With r2SCAN, we obtain for ordered Al0.25Ga0.75P0.5Sb0.5 (No. 6) a hole mass (harmonic mean over directions) of 0.194 m_e and an energy of mixing from Al2PSb and Ga2PSb in the Pmc21 structure of 4.129 meV/atom.
With WC, we obtain for LaAl3 (No. 166) (remark: doubtful: it includes the strain energy of another functional's geometry) an energy relative to the P63/mmc structure of 46.16 meV/atom.